According to r2SCAN, an O atom (bonded to 1 In, 1 Ga and 1 Zn at 1.84 to 2.04 Å) in low-density amorphous InGaZnO₄ (4.75 g/cm³) (quenched sample no. 4, free of defects) (remark: such values missed their lab check; a learned potential made the glass) has a ¹⁷O NMR quadrupolar coupling parameter C_Q of 4.93 MHz and an electric-field-gradient (EFG) asymmetry η of 0.45. At the harmonic transition-state theory on optB88-vdW//rev-vdW-DF2 level, cyclo[CCCH₂CH₂CHCCH₂CH](ads) → CCH₂CH₂CHCCH₂CHC(ads) on Ir(211) (remark: the same calculation in rev-vdW-DF2 missed its lab check on barriers) shows a log10(k1/s⁻¹), forward step, T = 200 °C of 3.8, a log10(k1/s⁻¹), forward step, T = 300 °C of 5.4, a log10(k1/s⁻¹), forward step, T = 400 °C of 6.6 and a log10 of the reverse rate constant in s⁻¹ at 300 °C of 4.1. At the ωB97M-V/C-PCM//B3LYP-D4 with no outer waters level, [In(H₂O)₆]³⁺(aq) + C₂H₃O₂⁻(aq) ⇌ [In(C₂H₃O₂)(H₂O)₅]²⁺(aq) + H₂O (ligand, in any protonation state: acetate) (remark: the same calculation in ωB97M-V/SMD missed its lab check) shows a log10 K_assoc at T = 25 °C of 21.5. At the LC-ωPBE-D3(BJ)/SMD//B3LYP-D4 level, the aqueous cleavage of the Zr-N bond of Zr(OH)3-NH2 (a cluster model of the oxidised surface of a nitride of Zr) by HCl (3 further explicit waters, etchant at 1 mol/L, its parts already together, a path on which the metal first binds the new group) (remark: this method missed its lab check; includes the metal's uptake of water; the metal may hold too few waters) shows a Gibbs free energy of the reactant complex relative to the separated reactants at 25 °C of -141.2 kJ/mol, a Gibbs free energy of the first transition state (Zr-Cl bond formation) relative to the separated reactants at 25 °C of -102.0 kJ/mol, a G_rel of the intermediate after coordination of a new non-water ligand to the metal and before bond cleavage (25 °C, reference: separated reactants) of -141.2 kJ/mol, a G(TS2) − G(separated reactants) for the Zr–N bond-breaking step at 25 °C of -83.3 kJ/mol and a Gibbs free energy of the product complex relative to the separated reactants at 25 °C of -133.6 kJ/mol.